DFT results

| formula | space group | functional | energy of formation [eV/atom] |
|---|---|---|---|
| SnMg₃P₂Se₂ | P1 | r2SCAN+rVV10 | -0.91 |